Computed values

- free-standing (101) slab of polar orthorhombic (Pca21) Hf0.5Zr0.5O2 with 4 cation layers, c as the polar axis, Hf layers alternating with Zr layers, 37 Å² surface cell with 1 H⁺ bound to the negative side and 1 OH⁻ to the positive side: PBEsol on r2SCAN+rVV10 geometries (remark: not checked against measurements) surface energy (mean of both faces, relative to the crystal and free H2O at 0 K) 1.18 J/m2, energy relative to the bulk monoclinic (P21/c) phase and free H2O at 0 K 733.0 meV per cation, energy of the crystal that it was cut from relative to the bulk monoclinic (P21/c) phase 55.2 meV per cation, energy change from the bare film (per pair of charges put on the faces, taking up H2O, negative if favorable) -2.416 eV
- m-HfO2 (-111) slab in vacuum (P21/c, 5 cation layers), with 4 NH in place of 4 O per face in a 44 Å² surface unit cell: one-shot HSE06 on r2SCAN+rVV10 orbitals and geometries (remark: not checked against measurements) surface energy (mean of both faces, relative to the crystal and free NH3 and H2O at 0 K) 2.70 J/m2, energy relative to the bulk monoclinic (P21/c) phase and free NH3 and H2O at 0 K 733.9 meV per cation, energy change from the bare film (per O replaced by NH, taking up NH3 and giving off H2O, negative if favorable) 1.067 eV
- free-standing (110) slab of polar orthorhombic (Pca21) ZrO2 with 8 cation layers, polar axis ∥ c, biaxial strain ε = +1.5%, uncapped: LDA on r2SCAN+rVV10 geometries (remark: not checked against measurements) surface energy (mean of both faces, relative to the equally strained crystal) 1.65 J/m2, energy relative to the bulk monoclinic (P21/c) phase without strain 575.7 meV per cation, energy of the equally strained crystal that it was cut from relative to the bulk monoclinic (P21/c) phase without strain 84.0 meV per cation, magnitude of the difference between its faces' vacuum levels 0.00 eV